Zr₂CuGeSi₃ (#63) by r2SCAN → ΔE_f -0.59 eV atom⁻¹
CrCoAs2 (P-3m1) by r2SCAN → ΔE_f -0.29 eV atom⁻¹
barium tin arsenide BaSnAs (#129) by r2SCAN+rVV10 → ΔE_f -0.90 eV atom⁻¹
La-Sc-Rh-Sn compound La₂ScRh₄Sn₃ (#115) by r2SCAN → ΔE_f -0.86 eV atom⁻¹